{"compound": "MFM capacitor at V = 0 (film: Pca21 ZrO₂ (001), both electrodes: WN (0001) with W termination)", "system": "8 cation layers thick, NiAs-type WN strained to match the film, abrupt interfaces, single domain, polarization referenced to cubic fluorite", "method": "PBEsol in Quantum ESPRESSO on r²SCAN+rVV10 geometries", "remark": "the same calculation in HSE06 missed its lab check; the electrode is strained by up to 6.8%", "Schottky barrier for electrons Φ_Bn (P away from the contact) [eV]": 1.69, "electron Schottky barrier height with polarization pointing toward the interface [eV]": 1.67, "p-type Schottky barrier with polarisation pointing away from the interface [eV]": 2.19, "p-type SBH (polarization into the interface) [eV]": 2.21}